First-principles data

a single Co adatom on bare WC(0001), ending in W (unreacted with the surface) was studied in r2SCAN+rVV10 (remark: this method missed its lab check), where its −E_ads, relative to the free atom (positive for stable adsorption) equals 4.44 eV.
Substitutional Co (Co_{Si}) in diamond cubic Si (charge 0, spin 1/2, about C3v symmetry, nucleus: Si with 1 Co at 2.33 Å and 3 Si at 2.34 to 2.38 Å, 2.33 Å from the atom with the most spin, mean of 3 alike) was studied in DD-PBE0 on HSE06 geometries (remark: not fully relaxed; may be spin-contaminated), where its spin density integrated over the atom's Voronoi cell equals -0.042 electrons.
GaMe3 adsorbed on diamond(100)-(2×1), with one H on each dimer atom (coverage 0.99 per nm², intact) was studied in HSE06-D3//r2SCAN+rVV10 (remark: not checked against measurements), where its adsorption energy, negative when adsorption is favourable equals -0.48 eV.
As on N's site next to B on Ga's site in wurtzite GaN (P63mc) (in its lowest form at each charge) was studied in r2SCAN meta-GGA (remark: not checked against measurements), where its algebraically smallest eigenvalue of Pij, the elastic dipole tensor, in the +2 charge state with EF at the valence-band edge (positive if the crystal expands) equals 2.9 eV, its intermediate principal value of the elastic dipole tensor (positive = expansive) for charge state +2, Fermi level at the VBM equals 9.0 eV and its P_max(q = +2, EF = E_VBM), largest eigenvalue of the elastic dipole tensor (positive = expansion) equals 18.7 eV.
Within r2SCAN+rVV10//rev-vdW-DF2, the sublimation 1/2 Zr2(C6H15NSi)2(NMe2)4(s) → ZrC10H27N3Si(g) (C6H15NSi has SMILES CC(C)(C)[Si](C)(C)[N-2]) (molecular crystal, space group P21/c, 2 formula units per primitive cell) (remark: the same calculation in rev-vdW-DF2 missed its lab check on differences between like compounds) is found to have a magnitude of the static lattice energy (vibrations neglected) of 320.7 kJ/mol and a heat of sublimation at 298 K of 316.7 kJ/mol.
A Si-site vacancy next to a C-site vacancy (V_{Si}–V_{C}) in zinc-blende CSi (3C polytype, charge -1, spin 1/2, about Cs symmetry, nucleus: Si with 4 C at 1.88 to 1.89 Å, 4.63 Å from the atom with the most spin, mean of 2 alike) was studied in DD-PBE0 on HSE06 geometries (remark: the isotropic part lacks core polarization), where its ²⁹Si isotropic hyperfine coupling constant equals -5.69 MHz and its A_dip(²⁹Si) (A∥ = A_iso + 2A_dip) equals -1.13 MHz.
One HF molecule in densified non-crystalline SiO₂ (at one cell's bottleneck, in a ring of 10 Si and 10 O atoms, centred 1.78 Å from the nearest atom of the undisturbed glass, closest contact H to O 1.57 Å) was studied in PBE0-D3(BJ) on r2SCAN+rVV10 geometries (remark: not checked against measurements; the glass is a bond-switching model), where its permeation energy barrier ΔE_perm (top of the easiest pathway through the glass, with the free gas as zero) equals 0.69 eV and its migration barrier from the lowest-energy site to the highest saddle point on the most favorable path through the glass equals 1.01 eV.
a free-standing (101) film of 6 cation layers cut from polar orthorhombic (Pca21) ZrO2 (polar axis c, bare) was studied in r2SCAN+rVV10 (remark: not checked against measurements), where its bulk energy of the parent phase with respect to monoclinic P21/c bulk equals 34.8 meV per cation.
Within LAK on r2SCAN geometries, an O atom (bonded to 2 Ga and 2 Zn; 2.97 Å from the defect) at an O vacancy (charge +2; the missing O was bonded to 2 In and 2 Zn; nearest metals Zn at 2.1 Å, In at 2.3 Å, In at 2.4 Å, Zn at 2.6 Å and Ga at 3.2 Å) in amorphous InGaZnO4 (remark: such values missed their lab check; a learned potential made the glass) is found to have a ¹⁷O QCC (C_Q) of 2.45 MHz.
a Ga dangling bond (backed by three N) near the interface of Al2O3 on Al0.25Ga0.75N(0001) (0.9 Å into the Al0.25Ga0.75N from interface 1, the Ga face, (0001), of Al0.25Ga0.75N against Al2O3, total charge 0, reaction: Ga-H + H′2 → Ga-H′ + HH′) was studied in RPBE (remark: one path at one site in one model; not checked against measurements), where its energy barrier from the initial state to the transition state equals 1.07 eV, its energy of the transition state relative to the final state equals 1.48 eV and its energy of reaction (final minus initial state) equals -0.40 eV.
Within DD-PBE0 on HSE06 geometries, an Al-site vacancy next to substitutional C on the Al site (V_{Al}–C_{Al}) in α-Al₂O₃ (#167) (charge +1, spin 3/2, about C1 symmetry, nucleus: Al with 6 O at 1.89 to 1.95 Å, part of the defect, 3.71 Å from the atom with the most spin) (remark: a state with opposed spins is lower; the ground state is unsure; the isotropic part lacks core polarization) is found to have a ²⁷Al Fermi contact coupling A_iso of -0.10 MHz and a ²⁷Al anisotropic hyperfine constant b (A∥ = a + 2b) of 0.18 MHz.
Within r2SCAN meta-GGA, an O atom (bonded to 1 In and 2 Ga; 3.52 Å from the defect) at an O vacancy (charge +2; the missing O was bonded to 3 Ga; nearest metals Ga at 1.7 Å, Ga at 2.1 Å, Ga at 2.2 Å, Ga at 2.4 Å and Ga at 3.2 Å) in amorphous oxide of In and Ga in the atomic ratio 1:5 (remark: such values missed their lab check; a learned potential made the glass) is found to have a ¹⁷O QCC (C_Q) of -5.04 MHz and an EFG asymmetry parameter η of 0.77.
Within r2SCAN+rVV10, AlN(0001), with NH2 on three in four of the top Al atoms and NH3 on the rest, after replacing 6.0 NH2 per nm² by F (1.00 nm² cell) (remark: from a provisional projection; the polar slab has an unscreened field) is found to have a mean ICOHP per F–Al bond, added F with 1 Al neighbours of -7.28 eV and a mean ICOBI per F–Al bond, added F with 1 Al neighbors of 0.56.
rutile TiO₂ with 1 Ti replaced by Pb and 1 oxygen vacancy in a supercell of 12 formula units (lowest arrangement found, stress-free, space group Pm, the ideal rutile cell's axes a ≤ b) was studied in PBEsol on r2SCAN+rVV10 geometries (remark: not checked against measurements; the rutile cell is partly reconstructed; the rutile cell can't hold a distortion that may lower it), where its average a-axis dynamical effective charge of oxygen equals -2.89 e, its average Z*bb(O) equals -2.89 e and its Born effective charge along c averaged over all O ions equals -3.41 e.
the (303̄1) twin GB in TaN (WC prototype) was studied in PBEsol + Landauer transport (remark: the same calculation in r2SCAN missed its lab check on pure metals' clean boundaries; sensitive to the cell, as the crystal has few channels), where its RA equals 99.0 fΩ m², its average probability of electron reflection equals 81.5 % and its Landauer conductance per unit area equals 0.008232 ×10¹⁵ S/m².
the conversion of adsorbed WCl₅ and adsorbed SiH₃ into adsorbed WCl₄ and adsorbed SiH₃Cl on Si-terminated tetragonal WSi₂(112) was studied in harmonic transition-state theory on rev-vdW-DF2 (remark: this method missed its lab check on barriers; the saddle is mainly another motion than the bond's breaking; a reactant or product has no intact minimum; further bonds break past the saddle), where its common logarithm of the rate constant of the forward reaction in s⁻¹ per site, at 200 °C and unit coverages equals 8.0, its common logarithm of the rate constant of the forward reaction in s⁻¹ per site, at 300 °C and unit coverages equals 8.5 and its common logarithm of the rate constant of the forward reaction in s⁻¹ per site, at 400 °C and unit coverages equals 8.9.
An O atom (bonded to 1 In and 2 Ga; 3.84 Å from the defect) at interstitial H (charge -1; as a hydroxyl; nearest metals Ga at 2.5 Å, Ga at 2.6 Å, Zn at 2.7 Å, Zn at 2.7 Å and Zn at 3.0 Å) in amorphous In-Ga-Zn-O (In:Ga:Zn = 2:1:2) was studied in HSE06 on r2SCAN geometries (remark: such values missed their lab check; a learned potential made the glass; it may ionize in a larger cell; metals trap two of the electrons, and in HSE06 such forms are almost never as stable as charge +1; includes a lasting rearrangement of the glass), where its ¹⁷O QCC (C_Q) equals 3.06 MHz.
the gas-phase reaction Ti(SH)4 → Ti(SH)3 + SH was studied in r2SCAN-D4//PBE0-D3(BJ) (remark: not checked against measurements), where its bond dissociation energy at 298 K (as an enthalpy) equals 319.0 kJ/mol.
Within r2SCAN-D4//ωB97X-D3(BJ), the gas-phase dissociative ionization e⁻ + SnMeBr3 → SnMeBr2 + Br⁺ + 2 e⁻ (remark: not checked against measurements) is found to have a thermochemical threshold Eth(0 K) of 14.96 eV.
sphalerite-type GaN with 4.17% Zn occupancy of the cation sites and 4.17% O occupancy of the anion sites (stress-free, one quasi-random Ga46Zn2N46O2 cell) was studied in r2SCAN+rVV10, where its Ga effective coordination number equals 4.0, its average length of bonds to Ga equals 1.942 angstrom, its Zn effective coordination number equals 3.8, its average length of bonds to Zn equals 2.005 angstrom, its N effective coordination number equals 4.0 and its average length of bonds to N equals 1.942 angstrom.
Within transition-state theory on r2SCAN+rVV10, the reaction N-H* + Ru(tmm)(CO)3 → N-Ru(CO)3(tmm·H)* (Ru(tmm)(CO)3 = tricarbonyl(trimethylenemethane)ruthenium) at a full inhibitor layer of benzoic acid (bound by PhCOOH + NH2* → C7H5O2* + NH3; 4.3 per nm²) on NH₂/NH-terminated amorphous Si₃N₄ (4.3 NH₂/nm², 4.3 NH/nm²) (1.16 nm² cell, gas at 10 Pa) (remark: not checked against measurements; from a constrained structure, not a true saddle; its edge-sharing tetrahedra may be unusually reactive; one patch of a glass that a learned potential made; the final products' energy is unknown; the slab has a lower form; with estimated vibrations) is found to have a log10(net TOF / s⁻¹) at 150 °C, without competing reactions of -52.7, a log10(net TOF / s⁻¹) at 250 °C, without competing reactions of -42.7 and a log10(net TOF / s⁻¹) at 350 °C, without competing reactions of -35.9.
Within transition-state theory on rev-vdW-DF2//r2SCAN+rVV10, the reaction Ru(tmm)(CO)3 → C7H5O3Ru* + H* (by C-H scission; Ru(tmm)(CO)3 = tricarbonyl(trimethylenemethane)ruthenium) at a full inhibitor layer of N,N-dimethylaniline (bound by PhNMe2 → C8H10N* + ½ H2; 1.9 per nm²) on bare Ru(0001) (1.57 nm² cell, gas at 10 Pa) (remark: not checked against measurements; the inhibitors move aside, over an unknown barrier; with estimated vibrations) is found to have a log k (base 10, k in s⁻¹) for the surface reaction from the adsorbed state at 250 °C of -3.1.
a free-standing Hf₀.₅Zr₀.₅O₂ slab (parent phase: monoclinic P21/c, orientation: (001), cation layers: 6) (Hf and Zr in alternate planes, with 2 × (O replaced by 2 F) on each face per 27 Å² cell) was studied in r2SCAN+rVV10 (remark: not checked against measurements; the k-mesh can miss a band edge), where its energy from the valence band maximum to the vacuum level (average of both surfaces) equals 9.51 eV, its average electron affinity (EA) of the top and bottom surfaces equals 5.09 eV and its calculated VBM–CBM gap (counting any surface states) equals 4.42 eV.
Y in place of Hf paired with a vacancy of O at the head-to-tail 90° domain wall on (011) in polar orthorhombic (Pca21) Hf0.5Zr0.5O2 (a twin that exchanges b and c, by the operation (a,c,b), cations ordered in planes that alternate along a, charge +1, defect at (0, 0, 0) and (0.25, -0.25, -0.25) of the non-polar parent's cell, 3-fold O site, one defect per 75 Å² of wall, wall moving with oxygen staying in its cation tetrahedron) was studied in HSE06 on r2SCAN+rVV10 geometries (remark: not checked against measurements), where its total barrier to moving the same area of domain wall with no defect present equals 0.041 eV.
the gas-phase reaction TeCl(NEt2) → TeCl + NEt2 was studied in a collision-limit estimate on PBE0-D3(BJ) (remark: not checked against measurements; spin-orbit coupling is treated only roughly), where its log₁₀ of the upper-bound high-pressure-limit rate coefficient in s⁻¹ at 200 °C equals -2.0, its log₁₀ of the upper-bound high-pressure-limit rate coefficient in s⁻¹ at 300 °C equals 1.6 and its log₁₀ of the upper-bound high-pressure-limit rate coefficient in s⁻¹ at 400 °C equals 4.1.
the aqueous cleavage of the Ge-H bond of Ge(SiH3)2F-H (a cluster model of SiGe) by HF2⁻ (3 further explicit waters, etchant at 1 mol/L, direct path with no adduct) was studied in r2SCAN-D4/SMD//B3LYP-D4 (remark: this method missed its lab check; ωB97M-V's barriers for Ge and SiGe are far above those from measured etch rates), where its maximum Gibbs energy rise from the reactants or any minimum to a later transition state at 25 °C equals 103.2 kJ/mol and its log10 of the reaction rate per bond in 1/s from the Eyring equation at 25 °C with 1 M etchant equals -5.3.
padmaite (BiPdSe) (r2SCAN structure) was studied in HSE06 + Boltzmann transport with a constant mean free path (remark: not checked against measurements), where its [ρ(B) − ρ(0)]/ρ(0) (orbital, B ⊥ J, mean of three axes, Bλ = 100 T nm) equals 1.8 %, its [ρ(B) − ρ(0)]/ρ(0) (orbital, B ⊥ J, mean of three axes, Bλ = 1000 T nm) equals 78 %, its three-axis-averaged longitudinal orbital magnetoresistance at Bλ = 100 T·nm equals 1.0 % and its three-axis-averaged longitudinal orbital magnetoresistance at Bλ = 1000 T·nm equals 23 %.
Within PBEsol + Boltzmann transport, Al-terminated L12 Al3Sc(100) roughened by a half-monolayer strip of its own atoms between two straight steps (steps about 12.3 Å apart, 100 Å² surface cell) (remark: the same calculation in r2SCAN missed its lab check on pure metals) is found to have a non-specularity 1 − p of electron scattering (0 if specular) of 0.544, a direction-averaged (ρ − ρ_bulk)·d per surface of a thick film of 14.48 μΩ cm nm, a thick-film resistivity increase times thickness per surface for current along [010], parallel to the steps of 8.75 μΩ cm nm and a per-surface coefficient of the 1/thickness term in thick-film resistivity along [001], across the steps of 20.18 μΩ cm nm.
Cu on Al's site in zinc-blende AlAs (F-43m) (charge -2, no free-carrier scattering, 1e20 defects/cm³) was studied in r2SCAN + T-matrix and Boltzmann transport (remark: this method missed its lab check on dopants that give free carriers; the defect's scattering is probably a little low), where its mean phonon-defect scattering rate at 0.5 THz (force-constant perturbation only) equals 0.0059 ns⁻¹, its mean phonon-defect scattering rate at 1 THz (force-constant perturbation only) equals 0.10 ns⁻¹, its mean phonon-defect scattering rate at 1.5 THz (force-constant perturbation only) equals 0.67 ns⁻¹, its mean phonon-defect scattering rate at 2 THz (force-constant perturbation only) equals 4.1 ns⁻¹, its mean phonon-defect scattering rate at 3 THz (force-constant perturbation only) equals 56 ns⁻¹ and its mean phonon-defect scattering rate at 4 THz (force-constant perturbation only) equals 49 ns⁻¹.
the gas-phase dissociative ionization e⁻ + TaCl2(NMe2) → TaCl(NMe2) + Cl⁺ + 2 e⁻ was studied in PBE0-D3(BJ)//ωB97X-D3(BJ) (remark: not checked against measurements; a ground state's spin is unsure), where its thermochemical threshold Eth(0 K) equals 17.83 eV.
Within RPBE on r2SCAN+rVV10 geometries, Pt adatom on free-standing 1H-phase MoS₂ monolayer under 6% biaxial tension with a top-face and a bottom-face S vacancy placed as close as possible (remark: the same calculation in r2SCAN+rVV10 missed its lab check) is found to have an Eb at the lowest-energy site, relative to the free atom (positive = bound) of 5.29 eV and an ETS − E_free atom for penetration through the sheet of -5.35 eV.
Within r2SCAN+rVV10, the reaction Si-O + HCl → Si-Cl + H-O of one molecule with one Si-O bond in amorphous SiO₂ (OH/Si = 1/6, modeled as Si₃₆O₇₅H₆) (at one 1.6 Å bond picked as typical, with the attacked Si bonded to 4 O, and the leaving O to 2 Si at an angle of 150° to the bond, in the product) (remark: the glass is a bond-switching model) is found to have a Bader effective charge of the Si being attacked of 3.20 e, a Bader effective charge of the departing O atom of -1.46 e, a net atomic charge of the molecule's Cl from Bader analysis of -0.74 e and a q_Bader(transferred H) of 0.66 e.